First-principles data

Within rev-vdW-DF2, 1T-VTe2 (space group P-3m1) (+0.5% uniaxial strain along [0001]) (remark: doubtful) is found to have a magnetocrystalline anisotropy (positive for an easy axis) of -0.204 meV/atom and a magnetocrystalline anisotropy per volume (positive for an easy axis) of -1.320 MJ/m³. Mg3CoO6 (space group R-3) (on the lattice of Mg3IrO6) was studied in PBEsol, where its spin polarisation near the Fermi level equals -77.77 % and its largest spin moment on one atom equals 1.422 μB. InCoFeTi (space group F-43m, No. 216) was studied in r2SCAN (remark: without LO-TO splitting), where its highest zone-center phonon equals 258 cm-1. Within AM05, Sn3Cd5 (space group P4/mmm, No. 123) is found to have a density of states within about 0.2 eV of the Fermi level of 0.388 states/eV per atom.